First-principles data

Calculations on Au2P2Se3S (P1) with rev-vdW-DF2 (remark: doubtful: it includes the strain energy of another functional's geometry) yield a formation enthalpy of -0.03 eV per atom.
With PBEsol, we obtain for Ni4CuAl3 (P4/mmm, no. 123) a formation enthalpy of -0.52 eV per atom.
Calculations on Heusler TaRu2Al with HSE06 yield a formation enthalpy of -1.02 eV per atom.
With MACE-MPA-0+D3(BJ) (machine-learned potential), we obtain for La2LuAlO6 (P2_1/c, no. 14) a formation enthalpy of -3.67 eV per atom.
Calculations on NiCu3Al2 (Cmmm) with r2SCAN yield a formation enthalpy of -0.27 eV per atom.
Calculations on SnBeSe2 (P6_3mc, no. 186) with r2SCAN (remark: doubtful: it includes the strain energy of another functional's geometry) yield a formation enthalpy of -0.54 eV per atom.
With HSE06, we obtain for CsAuPbTe2 (Cmme) a formation enthalpy of -0.60 eV per atom.
With PBEsol, we obtain for AsTeS (C2/m, no. 12) a formation enthalpy of -0.04 eV per atom.
With LDA, we obtain for Lu8Si5C (I-4, no. 82) (remark: doubtful: it includes the strain energy of another functional's geometry) a formation enthalpy of -0.58 eV per atom.
With revTPSS, we obtain for KBaOH (P4/nmm, no. 129) (remark: doubtful: it includes the strain energy of another functional's geometry) a formation enthalpy of -1.17 eV per atom.
With r2SCAN, we obtain for ordered Rb1.75Li0.25O (P-43m, no. 215) a formation enthalpy of -1.05 eV per atom.
With HSE06+D3(BJ), we obtain for SbP5 (Cm, no. 8) (remark: doubtful: it includes the strain energy of another functional's geometry) a formation enthalpy of 0.11 eV per atom.
With LDA, we obtain for Sn4TiS4Se6 (P3m1, no. 156) (remark: doubtful: it includes the strain energy of another functional's geometry) a formation enthalpy of -0.54 eV per atom.
With MACE-MPA-0 (machine-learned potential), we obtain for BeCdGe2P4 (I-4, no. 82) a formation enthalpy of -0.15 eV per atom.
With r2SCAN+rVV10, we obtain for PbHg2Zn2Se5 (I-4m2, no. 119) a formation enthalpy of -0.46 eV per atom.
Calculations on ordered Ga0.25Al0.75P0.25Sb0.75 (Pm, no. 6) with LDA yield a formation enthalpy of -0.22 eV per atom.
Calculations on SrMg2AuGa (I4mm, no. 107) with r2SCAN yield a formation enthalpy of -0.51 eV per atom.
Calculations on ScAlGe (Cmcm, no. 63) with rSCAN yield a formation enthalpy of -0.66 eV per atom.
With PET-MAD-S 1.6 (machine-learned potential), we obtain for Cu6SnWSeS7 (R3m, no. 160) a formation enthalpy of -0.49 eV per atom.
With BEEF-vdW, we obtain for V3CN2 (Ima2, no. 46) (remark: doubtful: it includes the strain energy of another functional's geometry) a formation enthalpy of -0.64 eV per atom.
Calculations on MgAlBF8 (Cm, no. 8) with vdW-DF2 yield a formation enthalpy of -3.51 eV per atom.
With HSE06, we obtain for Ru2C (Pnnm, no. 58) a formation enthalpy of 0.29 eV per atom.
Calculations on Al2LaInSi (I4mm, no. 107) with r2SCAN yield a formation enthalpy of -0.34 eV per atom.
With r2SCAN, we obtain for Zr2HgN (Cmcm, no. 63) a formation enthalpy of -1.15 eV per atom.
Calculations on VNb3CN3 (P3m1, no. 156) with SevenNet-l3i5 (machine-learned potential) yield a formation enthalpy of -0.79 eV per atom.
In experiments on SrF2 (Fm-3m), the formation enthalpy is -4.204 eV/atom (fluorite). With PBEsol, we obtain for strontiofluorite (strontium fluoride) (started as fluorite) a formation enthalpy of -3.96 eV per atom.
Calculations on BaAu (R-3m, no. 166) with PET-OMat-S (machine-learned potential) yield a formation enthalpy of -0.63 eV per atom.
Calculations on ordered Sr0.75Ca0.25Ag2 (Cm, no. 8) with HSE06 yield a formation enthalpy of -0.26 eV per atom.
With r2SCAN, we obtain for CuHg2ScSe4 (I-4, no. 82) a formation enthalpy of -0.70 eV per atom.
Calculations on Ti5Ir3 (P4/mmm, no. 123) with r2SCAN+rVV10 yield a formation enthalpy of -0.81 eV per atom.
With LDA, we obtain for Sc2ZrGaC (P4/mmm, no. 123) a formation enthalpy of -0.70 eV per atom.
With rVV10, we obtain for ZnNi4AlP (P4/mmm, no. 123) a formation enthalpy of -0.39 eV per atom.